Simulation summary

F atom loss from gaseous PtOF₂ to form PtOF by CCSD(T)//ωB97X-D3(BJ) (remark: not checked against measurements; a ground state's spin is unsure) → bond dissociation energy at 0 K 2.66 eV
gas-phase dissociation ZnCl(OiPr) → Zn(OiPr) + Cl by PBE0-D3(BJ)//ωB97X-D3(BJ) (remark: not checked against measurements) → bond dissociation energy at 0 K 4.42 eV
the gas-phase dissociation BF3(py) → BF2(py) + F, py: pyridine by ωB97M-V//ωB97X-D3(BJ) (remark: not checked against measurements) → bond dissociation energy at 0 K 5.75 eV
O atom loss from gaseous TaOCl₂ to form TaCl₂ by B2GP-PLYP-D3(BJ)//ωB97X-D3(BJ) (remark: not checked against measurements; a ground state's spin is unsure) → bond dissociation energy at 0 K 8.27 eV
Cl atom loss from gaseous SbHCl to form SbH by B2GP-PLYP-D3(BJ)//ωB97X-D3(BJ) (remark: not checked against measurements) → bond dissociation energy at 0 K 3.09 eV
the gas-phase dissociation Si(vinyl)Cl3 → Si(vinyl)Cl2 + Cl by B2GP-PLYP-D3(BJ)//ωB97X-D3(BJ) (remark: not checked against measurements) → bond dissociation energy at 0 K 4.68 eV
the gas-phase dissociation MoCl(CO)2 → Mo(CO)2 + Cl by B2GP-PLYP-D3(BJ)//ωB97X-D3(BJ) (remark: not checked against measurements; a ground state's spin is unsure) → bond dissociation energy at 0 K 4.17 eV
H atom loss from gaseous PH₂(NH₂) to form PH(NH₂) by r²SCAN-D4//ωB97X-D3(BJ) (remark: not checked against measurements; a structure keeps a stray imaginary mode) → bond dissociation energy at 0 K 3.02 eV
Cl atom loss from gaseous BOCl to form BO by r²SCAN-D4//ωB97X-D3(BJ) (remark: not checked against measurements) → bond dissociation energy at 0 K 5.07 eV
gas-phase dissociation NHMe → CH3 + NH, parent molecule: methylaminyl radical by CCSD(T)//ωB97X-D3(BJ) (remark: not checked against measurements) → bond dissociation energy at 0 K 3.25 eV
H atom loss from gaseous MgH(NH₂) to form Mg(NH₂) by B2GP-PLYP-D3(BJ)//ωB97X-D3(BJ) (remark: not checked against measurements) → bond dissociation energy at 0 K 2.88 eV
gas-phase dissociation Zr(OEt)2 → Zr(OEt) + OEt by PBE0-D3(BJ)//ωB97X-D3(BJ) (remark: not checked against measurements; a ground state's spin is unsure; a structure keeps a stray imaginary mode) → bond dissociation energy at 0 K 4.86 eV
gas-phase dissociation AlMe2(OtBu) → AlMe(OtBu) + CH3 by ωB97M-V//ωB97X-D3(BJ) (remark: not checked against measurements) → bond dissociation energy at 0 K 3.64 eV
dissociation of the gas-phase dimer (CuCl)2 into two CuCl monomers by ωB97M-V//ωB97X-D3(BJ) (remark: not checked against measurements) → bond dissociation energy at 0 K 2.18 eV
Mo–OH bond cleavage in gas-phase Mo(OH) by B2GP-PLYP-D3(BJ)//ωB97X-D3(BJ) (remark: not checked against measurements) → bond dissociation energy at 0 K 3.65 eV
gas-phase dissociation InH2(NMe3) → InH2 + NMe3 by CCSD(T)//ωB97X-D3(BJ) (remark: not checked against measurements) → bond dissociation energy at 0 K 0.84 eV